Computed values

With PBEsol (partly with r2SCAN force constants) + T-matrix and Boltzmann transport, we obtain for Ta_Si in 4H-SiC (4H phase, silicon k position, q = +1, orientation-averaged, no scattering by free electrons or holes) (remark: the same calculation in r2SCAN missed its lab check on dopants that give free carriers; the defect's scattering is probably a little low; from a small supercell, whose images affect the defect strongly) a threshold defect concentration (lowering the lattice thermal conductivity at 300 K by 10%) of 7.2e+17 cm⁻³ and a threshold defect concentration (lowering the lattice thermal conductivity at 300 K by 50%) of 2.5e+19 cm⁻³.